compound	case	method	mean nearest-neighbour distance [Å]	thickness between the outermost atoms [Å]	substituent–host NN distance in the slab [Å]
CuAu	film, in (110) orientation,, approx. thickness 10 Å, Zn instead of the outermost Au	PBE	2.649	7.817	2.631